cubic IrAl (Pm-3m), Ar interstitial defect (Ar_i), ground-state configuration, Ar adjacent to 4 Al and 2 Ir | r²SCAN (remark: the real crystal is probably full of vacancies, unlike this ideal one) | minimum Ar-Al distance 2.14 angstrom | minimum Ar-Ir distance 2.21 angstrom | Ar offset from the nearest ideal Ir position 1.67 angstrom